DFT results

gaseous CuF, name: copper monofluoride | ωB97M-V without VV10//ωB97X-D3(BJ) (remark: not checked against measurements) | mean static electronic polarizability volume α′ 3.27 Å³
gaseous TiCpMe3, name: (cyclopentadienyl)trimethyltitanium | ωB97M-V without VV10//ωB97X-D3(BJ) (remark: not checked against measurements) | mean static electronic polarizability volume α′ 19.5 Å³